First-principles data

| formula | case | functional | remark | Ec,int from the path's maximum slope, forward direction [MV/cm] | intrinsic coercive field from the maximum slope of the switching path, backward [MV/cm] |
|---|---|---|---|---|---|
| polar orthorhombic (Pca21) ZrO2 with In on 6.25% of the cation sites and compensating vacancies on 1.56% of the O sites | (111) film at -2% biaxial strain, one quasi-random Zr30In2O63 cell, uniform polarization reversal through the tetragonal structure | PBEsol | the same calculation in r2SCAN+rVV10 missed its lab check; real films switch at far lower fields | 6.9 | 6.7 |
| polar orthorhombic (Pca21) HfO2 with Y on 6.25% of the cation sites and compensating vacancies on 1.56% of the O sites | (001) film at -2% biaxial strain, one quasi-random Hf30Y2O63 cell, uniform polarization reversal with oxygen crossing the cation planes, through Pbcm | PBEsol | the same calculation in r2SCAN+rVV10 missed its lab check; real films switch at far lower fields | 21.6 | 21.4 |